Calculated properties

Formula, Symmetry, Theory, Remark, Maximum phonon wavenumber [1/cm]
Cu3S8V4, Cm, r²SCAN, "has imaginary modes; may be too low, without LO-TO splitting", 409